DFT results

Within r²SCAN+rVV10, Cs₂MnSnTe₄ (Fddd) is found to have a Cs-projected mean phonon frequency of 48 cm^-1, a Mn-projected mean phonon frequency of 146 cm^-1, a Sn-projected mean phonon frequency of 134 cm^-1 and a Te-projected mean phonon frequency of 85 cm^-1.

CaFeTi(PO₄)₃ (R3c) was studied in r²SCAN+U (remark: without LO-TO splitting), where its highest Γ-point phonon frequency equals 1232 cm^-1.